Calculated properties

r²SCAN+rVV10 predicts that K₂TlBi₂ (No. 62) (temperature: 300) has a lattice thermal conductivity along the most conductive direction at room temperature (BTE, r2SCAN) of 0.28 W/m·K, a mean κ_lat at room temperature with no phonon–isotope scattering (r2SCAN phonon BTE) of 0.24 W/m·K, a four-phonon contribution to the total scattering rate of heat-carrying phonons at room temperature (BTE, r2SCAN) of 12 %, a κ-weighted median phonon MFP (r2SCAN, BTE, 300 K) of 11.6 nm, an aa component of the lattice thermal conductivity tensor at room temperature (BTE with r2SCAN force constants) of 0.23 W/m·K and a b-axis lattice thermal conductivity at room temperature from the Boltzmann transport equation with r2SCAN of 0.28 W/m·K. r2SCAN predicts that Cs3Pb2F7 (Pc) has a maximum thickness-shear electromechanical coupling coefficient k² of 23.0 %, a maximum effective transverse piezoelectric coefficient e31,f of 0.60 C/m² and a max. harvester FoM e31,f²/ε of 3.1 GPa. r2SCAN gives ZrTiO4 (I-4m2) a calculated Kane energy at the minimum direct band gap of 1.85 eV. r2SCAN predicts that sodium tetrathiovanadate (Na₃VS₄) (No. 217) has an optical dielectric constant of 5.53. r2SCAN gives ThCO₄ (No. 141) a mass density of 7.31 g/cc, a formation energy ΔE_cp relative to the most competing phases of 255 meV atom⁻¹ and an E_coh per atom of 6.73 eV/atom. HSE06 predicts that Ag3AuS2 (I4132) has a calculated minimum direct energy gap of 1.15 eV and a calculated band gap including spin-orbit coupling of 1.17 eV. PBE gives CsZnBi (No. 198) a calculated bandgap energy of 0.13 eV. r²SCAN+D4 gives RhPo₃ (No. 62) an average volume per atom of 29.5 Å3/atom. r2SCAN gives MgPd6BBi (F-43m) a mass density of 10.52 g/cc, a formation energy ΔE_cp relative to the most competing phases of 39 meV atom⁻¹, an E_coh per atom of 4.26 eV/atom and a density of states at the Fermi level of 0.56 per eV per atom. r²SCAN, quasi-harmonic to first order predicts that KNbS2 (P63/mmc) has an average linear CTE at room temperature (r2SCAN) of 10.1 ppm/K, an average linear thermal expansion coefficient from 300 to 1000 K calculated with r2SCAN of 10.9 ppm/K and a r2SCAN Grüneisen parameter γ at room temperature of 1.26. PBEsol gives Nb₅N₇ (No. 71) a ΔE_f of -1.05 eV/atom. r2SCAN gives CsTl(IO₃)₂ (No. 160) a mass density of 5.81 g/cc, a formation energy ΔE_cp relative to the most competing phases of 4 meV atom⁻¹ and an E_coh per atom of 3.02 eV/atom. r2SCAN gives SrZn₄Al (No. 65) a mass density of 5.62 g/cc, a formation energy ΔE_cp relative to the most competing phases of 28 meV atom⁻¹, an E_coh per atom of 2.13 eV/atom and a density of states at the Fermi level of 0.26 per eV per atom. r2SCAN gives Li₄Y₃Ni₄Sb₄ (No. 215) a calculated bandgap energy of 0.00 eV. r2SCAN gives PaVB2 (Pnma) an average volume per atom of 12.5 Å3/atom. HSE06 gives Th₂O₂SeS (No. 99) a calculated bandgap energy of 1.82 eV. r2SCAN predicts that Sc₄NiPt₃ (No. 229) has a magnetization M of 0.00 Bohr magnetons per atom. r2SCAN gives cubic silver niobate an electron DOS mass of 1.80 m_0, an effective electron mass m_n* in the direction of lowest mass of 0.44 m_0, an electron effective mass in the heaviest direction of 0.44 m_0, a vertical energy gap from the conduction band edge to the next band up of 2.59 eV, a m*_DOS,h of 3.99 m_0 and a hole effective mass in the lightest direction of 1.85 m_0. r2SCAN predicts that Ba₂UO₅ (No. 15) has a magnetization M of 0.00 Bohr magnetons per atom. r2SCAN predicts that ZnSnTa₂O₈ (No. 3) has an effective mass of electrons of 1.53 m_0. r2SCAN gives sodium bismuth sulfide (NaBiS₂) (No. 15) an average volume per atom of 24.2 Å3/atom. r2SCAN predicts that Ca₃Sc₂Ti₃O₁₂ (No. 146) (remark: without LO-TO splitting) has a highest optical phonon frequency at Γ of 746 cm-1. r2SCAN gives LaBr₃(ClO₂)₂ (No. 12) an average volume per atom of 21.0 Å3/atom. r2SCAN predicts that YAs2P3 (P21/m) has an average volume per atom of 21.7 Å3/atom. r²SCAN+rVV10 predicts that YTe₅ (No. 129) has a magnetization M of 0.00 Bohr magnetons per atom. r2SCAN gives Li₂AuN₃ (No. 166) a ΔE_f of -0.30 eV/atom. r²SCAN+rVV10 gives LaBi₃S₆ (No. 14) a ΔE_f of -0.97 eV/atom. HSE06 predicts that Sr₄Cu₃In₂P₅ (No. 187) has a calculated bandgap energy of 0.69 eV. HSE06, of the electrons alone, at long wavelengths predicts that NaBi(CO₃)₂ (No. 26) has a refractive index anisotropy (Δn) of 0.175 and a refraction index of 1.791. r2SCAN predicts that barium chloroiodide (BaICl) (No. 129) has a mass density of 4.60 g/cc, a formation energy ΔE_cp relative to the most competing phases of -35 meV atom⁻¹ and an E_coh per atom of 4.09 eV/atom. When BaICl (Pnma) is measured, the density is 4.6 g/cm³ (Eu-doped). PBE gives K2Au (Fm-3m) an average volume per atom of 43.9 Å3/atom. r²SCAN+rVV10 gives ZnGe₂Se₃ (No. 160) a hole effective mass in the lightest direction of 0.39 m_0, a hole effective mass in the heaviest direction of 0.92 m_0, a m*_DOS,h of 2.37 m_0, a vertical energy spacing from the valence band edge to the next band below of 1.07 eV, a minimum splitting between the top two valence bands near the VBM of 0.55 eV and an energy separation between the VBM and the opposite-spin valence band edge of 0.00 eV.